r2SCAN+rVV10 predicts that the band of the Ge-Cl stretch of Cl bonded to Ge (one mode per cell) at the reacting site before the step Cl* + H* → HCl(g) (at the two atoms of one dimer (Ge-Cl and Ge-H)) on otherwise adsorbate-free Si(001)(2×1) (cell area 2.4 nm²) (remark: not checked against measurements; this method's intensities are noisy on Si and Ge, and weak ones by twofold or more) has a per-cell infrared absorption intensity for light polarized normal to the surface of 15 km/mol. GGA-PBEsol gives the band of the C-H stretch of CH2 bonded to C and N (the lower in wavenumber of 2 such; one mode per cell) at the reacting site after the step O-H* + O-Hf(NEtMe)3* → (O)2Hf(NEtMe)2* + HNEtMe (earlier: Hf(NEtMe)4 binds at O-H and loses NEtMe as HNEtMe) on amorphous SiO2 with 4.1 OH/nm² (cell area 1.5 nm²) (remark: not checked against measurements; one small patch, and a learned potential made the glass; the product may have lower forms; rough, from few k-points) an IIR per cell (in-plane, x + y) of 30 km/mol.